YTeF [P63/mmc], +3.6% uniaxial strain along [11-20]; GGA-PBEsol; mean atomic volume: 24.2 A^3/atom
trigonal ZrCo2As2 [P-3m1]; GGA-PBEsol; computed E_gap: 0.00 eV